Calculated properties

formula & system & functional & ⟨Z*⟩ of Ba [e] & ⟨Z*⟩ of Hf [e] & ⟨Z*⟩ of Zr [e] & ⟨Z*⟩ of O [e] \\
\hline
polar orthorhombic (Pca21) Hf0.5Zr0.5O2 with Ba on 3.12% of the cation sites and compensating vacancies on 1.56% of the O sites & (001) film at +1% biaxial strain, one quasi-random Zr16Hf15BaO63 cell & r²SCAN+rVV10 & 2.84 & 5.24 & 5.30 & -2.64 \\